1. zircon LuVO4: r2SCAN with independent particles and HSE06's gap Abbe coefficient 27.7
2. LiInHfBr6 [R3], gap: HSE06, wavelength: 589, thickness: 500: an independent-particle absorption spectrum (r2SCAN, shifted to HSE06's gap) Abbe coefficient 13.0
3. orthorhombic Sc2Hf2O7 [Amm2, No. 38]: r2SCAN with independent particles and HSE06's gap Abbe coefficient 41.3
4. triclinic GaTeCl [P1, No. 1]: r2SCAN+D4 with independent particles and HSE06's gap Abbe coefficient 11.4
5. monoclinic Ti2O3(C2O4) [C2/m, No. 12], gap: HSE06, wavelength: 589, thickness: 500: an independent-particle absorption spectrum (r2SCAN+rVV10, shifted to HSE06's gap) Abbe coefficient 21.3
6. monoclinic InBr3 [C2/m, No. 12], gap: G0W0, wavelength: 230, thickness: 500: an independent-particle absorption spectrum (r2SCAN+rVV10, shifted to G0W0's gap) Abbe coefficient 29.9
7. trigonal Al2WO6 [P-31m, No. 162]: an independent-particle absorption spectrum (r2SCAN+rVV10, shifted to G0W0's gap) Abbe coefficient 21.8, variation of the optical absorption onset with polarisation 0.00 eV, theoretical maximum solar cell efficiency for a film 500 nm thick 0.0 %, α(230 nm) 83.50 per μm, birefringence at a wavelength of 230 nm 1.280, refractive index at 230 nm 2.58
8. tetragonal RbSn2F5 [I4/mmm, No. 139]: an independent-particle absorption spectrum (r2SCAN+rVV10, shifted to HSE06's gap) (remark: on HSE06's gap) Abbe coefficient 17.4, α(240 nm) 72.44 per μm
9. monoclinic KSbO2 [C2/c, No. 15], gap: HSE06, wavelength: 589, thickness: 500: an independent-particle absorption spectrum (r2SCAN, shifted to HSE06's gap) Abbe coefficient 17.4
10. monoclinic InCl3 [C2/m, No. 12]: an independent-particle absorption spectrum (r2SCAN+rVV10, shifted to G0W0's gap) Abbe coefficient 47.9, variation of the optical absorption onset with polarisation 0.20 eV, theoretical maximum solar cell efficiency for a film 500 nm thick 0.0 %, α(230 nm) 0.00 per μm, birefringence at a wavelength of 230 nm 0.029, refractive index at 230 nm 1.98
11. AlTh2TaO8 [P2]: r2SCAN with independent particles and HSE06's gap Abbe coefficient 43.3
12. orthorhombic WO2Cl2 [Fmm2, No. 42]: an independent-particle absorption spectrum (r2SCAN+D4, shifted to HSE06's gap) (remark: on HSE06's gap) Abbe coefficient 11.8
13. zircon ThGeO4: r2SCAN with independent particles and HSE06's gap Abbe coefficient 50.2
14. orthorhombic YSeCl [Pmmn, No. 59], gap: HSE06, wavelength: 589, thickness: 500: an independent-particle absorption spectrum (r2SCAN+D4, shifted to HSE06's gap) Abbe coefficient 14.1
15. tetragonal SrHI [P4/nmm, No. 129], gap: HSE06, wavelength: 532, thickness: 500: an independent-particle absorption spectrum (r2SCAN, shifted to HSE06's gap) Abbe coefficient 23.1
16. monoclinic Sc2(CN2)3 [C2/m, No. 12], gap: HSE06, wavelength: 589, thickness: 500: an independent-particle absorption spectrum (r2SCAN, shifted to HSE06's gap) Abbe coefficient 17.8